{"formula": "Si", "sg": "Fd-3m, no. 227", "case": "ordered alloy formed by replacing 1 out of every 8 Si atoms with Sn, neutral Si7Sn cell of symmetry P-43m, in shear on (111) along [11-2], other stresses relaxed", "xc": "r²SCAN", "remark": "not checked against measurements; earlier instabilities weren't tested", "theoretical strength in shear τth (first local maximum of the Cauchy stress) [GPa]": 7.39, "critical engineering shear strain at the stress peak [%]": 31.5, "change in ideal shear strength relative to the pure host [%]": -21.9}
{"formula": "AlN (aluminum nitride)", "sg": "P63mc, no. 186", "case": "ordered alloy formed by replacing 1 out of every 8 Al atoms with Ga, wurtzite structure, neutral Al7GaN8 cell of symmetry P3m1, in shear on (10-10) along [-12-10], other stresses relaxed", "xc": "HSE06 on r²SCAN geometries", "remark": "not checked against measurements; earlier instabilities weren't tested", "ideal shear strength (estimated at the r2SCAN peak strain) [GPa]": 19.6}
{"formula": "GaAs (gallium arsenide)", "sg": "F-43m, no. 216", "case": "ordered alloy formed by replacing 1 out of every 8 Ga atoms with C, neutral Ga7CAs8 cell of symmetry F-43m, in shear on (111) along [11-2], other stresses relaxed", "xc": "HSE06 on r²SCAN geometries", "remark": "not checked against measurements; a rough estimate, from a coarse k-mesh; earlier instabilities weren't tested", "ideal shear strength (estimated at the r2SCAN peak strain) [GPa]": 5.49}
{"formula": "Ge", "sg": "Fd-3m, no. 227", "case": "ordered alloy formed by replacing 1 out of every 2 Ge atoms with Si, neutral GeSi cell of symmetry F-43m, in shear on (111) along [11-2], other stresses relaxed", "xc": "RPBE", "remark": "not checked against measurements; earlier instabilities weren't tested", "theoretical strength in shear τth (first local maximum of the Cauchy stress) [GPa]": 6.55, "critical engineering shear strain at the stress peak [%]": 29.9, "change in ideal shear strength relative to the pure host [%]": 32.6}